rSCAN predicts that Mg2SSe (space group P-4m2) (+0.5% biaxial strain in the (100) plane) has a volume of 24.4 Å³/atom. r2SCAN predicts that CaCoF6 (space group R-3m) has a largest spin moment on one atom of 3.464 μB. vdW-DF2 gives CdHgTe2 (space group R3m) a lowest optical phonon at the zone centre (negative if imaginary) of 15.32 cm⁻¹. r2SCAN predicts that Nb2Ni (space group I4/mcm) (+2.4% biaxial strain in the (100) plane) (remark: without LO-TO splitting) has a highest zone-center phonon frequency of 281 cm-1. MACE-MPA-0 (machine-learned potential) gives Ti3Zn2Al (space group Cmmm) a lowest optical phonon at the zone centre (negative if imaginary) of 133.5 cm⁻¹. PBEsol predicts that GeSi3C3Sn (space group Cm) (remark: without LO-TO splitting) has a highest zone-center phonon frequency of 725 cm-1. r2SCAN gives KNaLi2Be4Sb2P2 (space group Cm) a volume of 18.7 Å³/atom. PET-MAD-S 1.6 (machine-learned potential) predicts that AgIn2BiI6 (space group R3) has a formation energy of -0.59 eV/atom. LDA predicts that Al4Te2SeS (space group R3m) has a mean electron effective mass of 0.39 m_e. r2SCAN predicts that MgCuP (space group P6_3mc) has a formation energy of -0.46 eV/atom. HISS gives MgSO4 (space group I-4) a computed smallest direct gap of 8.327 eV. WC gives Sc2S3 (space group C2/m) (-0.75% uniaxial strain along [010]) a volume of 20.6 Å³/atom.